Computed values

At the r²SCAN+rVV10 level, the band of the bend of SiH bonded to three Si (4 modes per cell) at the reacting site after the step SnH4(g) → SnH3* + H* (at two bonded surface atoms (bare Si and bare Si)) on Si(110) surface with all other sites capped by H (simulation cell of 1.3 nm²) (remark: not checked against measurements; the product may have lower forms) shows an IR intensity per cell with the field normal to the surface of 18 km/mol.
According to HSE06 ΔSCF on r²SCAN geometries, an In atom (with a share of the trapped electrons; neighbours O at 2.17, 2.21, 2.24, 2.32 and 2.33 Å; nearest metal Ga at 2.66 Å; 1.94 Å from the defect) at an O vacancy holding one H (charge -1; as H on metal; the missing O was bonded to 1 In and 2 Ga; nearest metals Ga at 1.7 Å, In at 1.9 Å, Ga at 2.1 Å, Ga at 3.1 Å and Ga at 3.6 Å) in non-crystalline In-Ga oxide of metal composition In:Ga = 1:5 (remark: not checked against measurements; a learned potential made the glass; metals trap two of the electrons, and in HSE06 such forms are almost never as stable as charge +1; without the cell's charged background, about 0.2 eV higher per unit of positive charge) has an In 3d XPS binding energy shift vs. the mean over In atoms in the defect-free film of -0.42 eV.
According to DD-PBE0 on HSE06 geometries, the S_C–B_Si pair in 4H-SiC (4H polytype, charge 0, spin 1/2, on the hexagonal site of C and the hexagonal site of Si, about Cs symmetry, nucleus: Si with 4 C at 1.88 to 1.90 Å, 2.83 Å from the atom with the most spin) (remark: the cell is far too small for this state; sensitive to the k-mesh) has an atomic spin population (Voronoi partitioning) of 0.044 electrons.
At the r²SCAN on HSE06 geometries level, the Vac_N–Sc_Al pair in 2H-AlN (charge +2, spin 1/2, about Cs symmetry, nucleus: Al with 3 N at 1.82 to 1.84 Å, 3.25 Å from the atom with the most spin, mean of 2 alike) shows a ²⁷Al quadrupolar coupling constant of 22.4 MHz and an atomic spin population (Voronoi partitioning) of 0.207 electrons.
According to r2SCAN, iridium diffusion via vacancies in PtAl2 in Fm-3m, cubic (substitutional on the Al site, paired with V_Al) (remark: this method missed its lab check) has a diffusion activation energy at constant vacancy concentration of 1.33 eV.
At the r2SCAN level, cleavage on the (111) plane of BP in F-43m, cubic (cleaved between atomic layers 1.96 Å apart, one surface B-terminated and the other P-terminated) (remark: not checked against measurements) shows an ideal cleavage strength (rigid separation) of 39.4 GPa and a critical opening δc at peak cohesive stress of 0.53 Å.
At the transition-state theory on r²SCAN+rVV10 with PBEsol's prefactor level, a single Fe adatom at a B step (with a triangular microfacet) of Hf(0001) (remark: this method missed its lab check on barriers; the adatom is metastable, as it's lower once it enters or rearranges the surface; the program warned about an electronic state; functionals disagree on its spin; the slab's magnetism may be an artefact; the prefactor is assumed, and may be tenfold off) shows a step-edge exchange rate per path for adatom descent at 25 °C of 9.6e+06 s⁻¹, a step-edge exchange rate per path for adatom descent at 100 °C of 1.4e+08 s⁻¹, a step-edge exchange rate per path for adatom descent at 250 °C of 3.2e+09 s⁻¹ and a step-edge exchange rate per path for adatom descent at 400 °C of 1.8e+10 s⁻¹.
At the HSE06 level, the H_i–Mo_W pair in 2H-WS2 (2H polytype, at the measured lattice, charge 0, Cs symmetry, local vibrational mode: the highest of 4, mainly a stretch of S-H) (remark: rough, as the stretch pulls hard on its neighbours) shows a vibrational frequency in the harmonic approximation of 2176 1/cm.
At the HSE06 on r²SCAN+rVV10 geometries level, wurtzite-type Al0.67Sc0.33N containing 2.08 at.% substitutional phosphorus on an anion basis (stress-free, one Al32Sc16PN47 SQS, most favourable unconstrained ferroelectric reversal path identified in a cell of 48 f.u.) (remark: not checked against measurements) shows a transition-state energy for polarization switching, relative to the initial polar state of 55.3 meV per formula unit.
According to HSE06 on r²SCAN geometries, α-Ga2O3 (R-3c) doped with Mo on 3.12% of the Ga sites (1.3×10²¹ cm⁻³) (periodic dopants in charge state q = 0, undoped lattice parameters from r2SCAN, w/o SOC) (remark: not checked against measurements; other states lie between the host-like edges) has a calculated doping-induced band gap change between the host-like band edges of 0.136 eV and a calculated bandgap from the top of the filled bands to the bottom of the empty bands in the doped cell, on the sampled k-mesh of 1.894 eV.
According to rev-vdW-DF2, AlHI2 adsorbed on Al/Cu-terminated θ-CuAl2 (101) slab has a d(Al_ads–Cu_surf), shortest of 2.36 Å, a d(I_ads–Al_surf), shortest of 2.68 Å, a r(Al–H) within the adsorbate of 1.59 Å and a maximum Al-I bond length within the adsorbate of 2.92 Å.
According to HSE06 on r²SCAN geometries, an In atom (bonded to 6 O at 2.09 to 2.37 Å) in non-crystalline In-Zn oxide of metal composition In:Zn = 2:1 (pristine, quenched model 3) (remark: such values missed their lab check, which had only other elements; a learned potential made the glass) has a ¹¹⁵In nuclear quadrupole coupling constant (C_Q) of -237 MHz.